{"formula": "MoO(NH3)* → MoO* + NH3* on the Mo/N-terminated β-Mo2N(001) surface", "xc": "harmonic transition-state theory on optB88-vdW//rev-vdW-DF2", "remark": "the same calculation in rev-vdW-DF2 missed its lab check on barriers", "lg(k_fwd/s⁻¹) at 200 °C": 1.6, "lg(k_fwd/s⁻¹) at 300 °C": 3.7, "lg(k_fwd/s⁻¹) at 400 °C": 5.1}
{"formula": "amorphous In-Ga mixed oxide with a molar In-to-Ga ratio of 3:1", "case": "O atom (bonded to 1 In and 2 Ga; to 2 In and 2 Ga without the defect; 2.62 Å from the defect) at interstitial H (charge +1; as a hydroxyl; nearest metals Ga at 2.4 Å, In at 2.5 Å, Ga at 2.5 Å, In at 2.5 Å and In at 2.6 Å)", "xc": "r2SCAN meta-GGA", "remark": "not checked against measurements; a learned potential made the glass; the structure isn't a minimum in HSE06; without the cell's charged background, about 0.2 eV higher per unit of positive charge; with the core hole its sign may differ", "initial-state contribution to the O 1s binding energy shift from the average over O atoms in the defect-free film [eV]": 0.50, "defect-induced initial-state shift in the O 1s binding energy of the same atom [eV]": 0.03}
{"formula": "Al-terminated RuAl(100) with one Ru atom 4.3 Å below the surface replaced by Si", "xc": "BEEF-vdW on rescaled rev-vdW-DF2 geometries", "remark": "the same calculation in rev-vdW-DF2 missed its lab check on pure metals", "E_f(Si_Ru) with respect to solid Si and Ru [eV]": 0.75}
{"formula": "hydroxylated α-cristobalite SiO2(101) (single silanols, 4.9 OH/nm²)", "case": "band of the Hf-O stretch of OH bonded to Hf (one mode per cell) at the reacting site before the step Hf-O-H* + SiH3(NiPr2) → Hf-O-SiH3* + HNiPr2 (earlier: HfCl4 binds at O-H and loses Cl as HCl, then H2O replaces the grafted group's Cl with OH, releasing HCl (three times)), A_cell = 1.6 nm²", "xc": "r²SCAN+rVV10", "remark": "less sure, as it couples to atoms that were held", "contrib. of named motion to band [%]": 72}
{"formula": "B1 MgO with 4 substitutional Be on the Mg sublattice per 16-formula-unit supercell", "case": "one quasi-random cell, (001) film clamped to the lattice of VN, space group P1, pseudocubic axes a ≤ b, single domain at 0 K and fixed strain", "xc": "DFT (PBEsol)", "remark": "the same calculation in r2SCAN+rVV10 missed its lab check; r2SCAN+rVV10 misses the rise in permittivity seen in real (Be,Mg)O films", "avg. static dielectric constant κ": 10.8, "static out-of-plane permittivity": 13.3, "static dielectric constant ε0 in the a direction": 8.97, "b-axis static dielectric constant": 10.1, "static relative permittivity along the c axis": 13.3}
{"formula": "gas-phase dissociative electron attachment e⁻ + SiCpCl → SiCp + Cl⁻", "xc": "PBE0-D3(BJ)//ωB97X-D3(BJ)", "remark": "not checked against measurements", "0 K thermochemical threshold energy [eV]": 0.94}
{"formula": "HfO2:Ce (Pca2₁, Ce on 6.25% of cation sites)", "case": "(111) film, -3% biaxial strain, one Hf30Ce2O64 SQS", "xc": "r²SCAN+rVV10", "V per cation [Å^3]": 32.49, "d_polar, anion average, referenced to fluorite sites [Å]": 0.290, "mean in-plane stress (tensile positive) [GPa]": -13.5}
{"formula": "a-InGaZnO4 obtained at a quenching rate of 270 K ps⁻¹", "case": "In atom (bonded to 5 O and 1 H; to 6 O without the defect; 2.02 Å from the defect) at an O vacancy holding one H (charge -1; as H on metal; the missing O was bonded to 2 In and 1 Ga; nearest metals Zn at 1.5 Å, In at 1.9 Å, Zn at 2.1 Å, Zn at 2.6 Å and Ga at 3.0 Å)", "xc": "LAK on r²SCAN geometries", "remark": "such values missed their lab check, which had only other elements; a learned potential made the glass; metals trap two of the electrons, and in HSE06 such forms are almost never as stable as charge +1; includes a lasting rearrangement of the glass", "¹¹⁵In NMR quadrupolar coupling parameter C_Q [MHz]": 189}
{"formula": "CoSi2(111) (bare, Si-Co-Si termination)", "case": "C atom (in C4H10Ga; bonded to 2 H, C and Ga; one of 2 alike) of reacted GaEt3 (split into C4H10Ga (on Co and Si) and C2H5 (on Si)), coverage 0.91 × 10¹⁴ cm⁻²", "xc": "RPBE ΔSCF on r²SCAN+rVV10 geometries", "remark": "not checked against measurements; other products may be lower", "core-level C 1s binding-energy shift (relative to C bonded to 2 H, C and Ga in gaseous GaEt3, after adding the adsorbate-free surface's work function) [eV]": -1.39}
{"formula": "reaction SnBrI3(g) → SnI3(g) + Br(g)", "xc": "CCSD(T)//ωB97X-D3(BJ)", "remark": "not checked against measurements", "dissociation energy at 0 K [eV]": 2.87}
{"formula": "copper dialuminide", "sg": "#140", "case": "random distribution of interstitial hydrogen, concentration of 11.9 per 100 host sites", "xc": "DFT (PBEsol)", "typical nearest-neighbor distance d(H–H) [Å]": 3.52, "typical shortest H–Cu distance for each H atom [Å]": 3.18, "typical shortest H–Al distance for each H atom [Å]": 1.69, "typical nearest-neighbor distance d(Cu–Cu) [Å]": 2.48, "typical shortest Cu–Al distance for each Cu atom [Å]": 2.49, "typical nearest-neighbor distance d(Al–Al) [Å]": 2.74}
{"formula": "3C-silicon carbide", "case": "substitutional Zn impurity at the C site (Zn_C), 1 × 10^20 defects per cm^3, each with charge +1 and 3 unpaired electrons, no phonon scattering by free carriers", "xc": "HSE06 (partly with r²SCAN force constants) + T-matrix and Boltzmann transport", "remark": "the same calculation in r2SCAN missed its lab check on dopants that give free carriers; leaves out scattering by the defect's spin or reorientation; may not be converged in the phonon mesh; from a small supercell, whose images affect the defect strongly", "κ_lat at room temperature with the defects modeled as pure mass disorder [W m⁻¹ K⁻¹]": 260}
{"formula": "Cu adatom on fcc Cu(100)", "case": "bulk-truncated surface", "xc": "DFT (PBEsol)", "remark": "not checked against measurements", "formation energy, with the bulk as the reference state [eV]": 0.70}
{"formula": "interstitial H in amorphous In-Ga-Zn-O with an In:Ga:Zn atomic ratio of 2:1:2", "case": "charge state -1, H forms a hydroxyl on an O with two Zn neighbours (1.91, 2.03 Å) and one In (2.28 Å), nearest other O 1.59 Å from H", "xc": "r2SCAN meta-GGA", "remark": "a learned potential made the glass; this method's wavenumbers just missed their lab check", "harmonic O–H stretch wavenumber [cm-1]": 2716, "d_O-H [Å]": 1.017, "QTAIM charge of H [e]": 0.63}
{"formula": "an O vacancy with added H near the interface of amorphous Al2O3 on amorphous In3GaZn2O8", "case": "0.4 Å into the amorphous Al2O3 from interface 2", "xc": "HISS", "remark": "one site in one model; one charge is only metastable; the passivant doesn't stay bonded at the defect; a nearby site is lower; a lower state of another sort isn't counted; includes a wider rearrangement of the stack; its depth differs with its charge; the same calculation in HSE06 missed its lab check", "E(+3/+2) − EV, with EV of amorphous In3GaZn2O8 [eV]": 3.58}
{"formula": "AlN(10-10) surface with each top-layer Al capped by one NH2 and each top-layer N by one H", "case": "band of the bend of NH bonded to three Al (the 2nd highest in wavenumber of 4 such; one mode per cell) at the reacting site after the step N-H* + SiMe3(NMe2) → N-SiMe3* + HNMe2, A_cell = 0.9 nm²", "xc": "DFT (PBEsol)", "remark": "not checked against measurements; the product may have lower forms", "IR intensity per cell from the dynamic dipole normal to the surface [km/mol]": 0.5}